formula; space group; case; functional; thermoelectric power (TEP) at 900 K with doping of 1e+18 per cubic centimetre [μV K⁻¹]; thermoelectric power (TEP) at 900 K with doping of 1e+19 per cubic centimetre [μV K⁻¹]; thermoelectric power (TEP) at 900 K with doping of 1e+20 per cubic centimetre [μV K⁻¹]; thermoelectric power (TEP) at 900 K with doping of 1e+21 per cubic centimetre [μV K⁻¹]
Ir₄Si₅; P2₁/m; n-type carriers; HSE06 + spin-orbit coupling; -3; -3; -3; -1
Ca3LaRhO6; R-3c; electrons; r²SCAN + spin-orbit coupling; -859; -660; -462; -262
Li₂BaMg₂Si₂; R3̄m; p-type carriers; HSE06 + spin-orbit coupling; -35; -27; 47; 79
fergusonite neodymium orthoniobate; -; p-type carriers; r²SCAN + spin-orbit coupling; 820; 622; 424; 232